Formula & Case & Method & Remark & Molecular adsorption energy (negative if bound) [eV] \\
\hline
amorphous SiO2 with 4.1 OH per nm² & RuO4 adsorbed on a full inhibitor layer of 1,2,4-triazole (bound by triazole + OH* → C2H2N3* + H2O; 3.4 per nm²), less one molecule per cell,, 1.45 nm² cell & r2SCAN+rVV10 & not checked against measurements; one patch of a glass that a learned potential made; the slab has a lower form & -0.54 \\